formula	system	theory	remark	lattice relaxation energy in charge state 0, starting from the relaxed structure of charge state -1 [eV]	electron–phonon coupling strength (Huang–Rhys factor) in charge state 0, from the geometry of charge state -1	effective phonon frequency ħΩ for charge state 0 in the 0/-1 configuration coordinate diagram [meV]	lattice relaxation energy in charge state -1, starting from the relaxed structure of charge state 0 [eV]	electron–phonon coupling strength (Huang–Rhys factor) in charge state -1, from the geometry of charge state 0	effective phonon frequency ħΩ for charge state -1 in the 0/-1 configuration coordinate diagram [meV]
diamond cubic Si	nearest-neighbor $\mathrm{N_{Si}}$–$\mathrm{C_{i}}$ pair, spin magnetic moments of 1 and 0 μB in charge states 0 and -1, respectively	HISS	such values missed their lab check	0.20	6.5	31	0.18	5.3	34